First-principles data

[r²SCAN] La4MnFeCo2Si4 (space group I-42m) (remark: doubtful: it includes the strain energy of another functional's geometry): energy of mixing ΔE_mix (reference states: La2MnCoSi2 and La2FeCoSi2, both in space group P-4m2) = -0.597 meV atom⁻¹